Simulation summary

HISS gives the (010) surface of Y2Au (space group Pnma) (14.7 Å film) a density of states within about 0.2 eV of the Fermi level of 0.819 states/eV per atom.